Calculations on the PdAuSn(110) surface in No. 107 (10.0 Å thick film) with hybrid DFT (HSE06) (remark: doubtful: it includes the strain energy of another functional's geometry) yield a surface energy of 0.50 J/m².
Calculations on the (100) surface of MnGaGe in I4/mmm (7.8 Å film) with DFT (LDA) (remark: doubtful: it includes the strain energy of another functional's geometry) yield a surface energy of 1.53 J/m².
Calculations on the NiAs-type NbS(11-20) surface (8.1 Å thick film) with hybrid DFT (HSE06) (remark: doubtful: it includes the strain energy of another functional's geometry) yield a surface energy of 1.21 J/m².
With hybrid DFT (HSE06), we obtain for the Sc6Zr2Ag(10-10) surface in No. 189 (7.3 Å thick film) (remark: doubtful: it includes the strain energy of another functional's geometry) a surface energy of 1.55 J/m².
Calculations on the (100) surface of RhPd2Cu5 in I4/mmm (7.6 Å film) with hybrid DFT (HSE06) (remark: doubtful: it includes the strain energy of another functional's geometry) yield a surface energy of 1.50 J/m².
With DFT (PBEsol), we obtain for the Ga2AsBi(110) surface in No. 122 (19.1 Å thick film) a surface energy of 0.54 J/m².
Calculations on the Ti2NbPt3(001) surface in No. 74 (5.9 Å thick film) with PET-OMat-S (machine-learned potential) yield a surface energy of 2.19 J/m².
Calculations on the Zr4RhGe(100) surface in No. 97 (13.1 Å thick film) with HISS+SOC (remark: doubtful: it includes the strain energy of another functional's geometry) yield a surface energy of 2.12 J/m².
Calculations on the SrCa5S6(010) surface in No. 12 (18.1 Å thick film) with DFT (PBEsol) yield a surface energy of 1.03 J/m².
Calculations on the Ca2SiO4(001) surface in No. 15 (11.9 Å thick film) with DFT (r2SCAN) yield a surface energy of 0.80 J/m².
Calculations on the WSi(001) surface in No. 129 (11.2 Å thick film) with DFT (r2SCAN) yield a surface energy of 4.36 J/m².
Calculations on the MgZn3S3Se(11-20) surface in No. 156 (7.8 Å thick film) with DFT (PBEsol) yield a surface energy of 0.47 J/m².
With WC, we obtain for the Pb3Sn2S3Se2(110) surface in No. 107 (8.9 Å thick film) (remark: doubtful: it includes the strain energy of another functional's geometry) a surface energy of 0.34 J/m².
With BEEF-vdW, we obtain for the (110) surface of SrWO4 in Cmc21 (7.5 Å film) (remark: doubtful: it includes the strain energy of another functional's geometry) a surface energy of 0.54 J/m².
With DFT (r2SCAN), we obtain for the (010) surface of Mn2HfWO8 in Cmmm (3.5 Å film) (remark: not the ground state) a surface energy of 0.54 J/m².
Calculations on the SrMgSn(001) surface in No. 62 (4.4 Å thick film) with SevenNet-l3i5 (machine-learned potential) yield a surface energy of 0.51 J/m².